r2SCAN meta-GGA gives a Ga atom (bonded to 5 O; to 6 O without the defect; 2.25 Å from the defect) at an O vacancy holding one H (charge +1; as H on metal; the missing O was bonded to 2 In, 1 Ga and 1 Zn; nearest metals In at 2.0 Å, Zn at 2.1 Å, Ga at 2.2 Å, In at 2.8 Å and Zn at 3.2 Å) in amorphous InGaZnO4 (remark: such values missed their lab check; a learned potential made the glass) a quadrupole coupling C_Q of ⁷¹Ga of 19.4 MHz and a field-gradient asymmetry η of 0.33.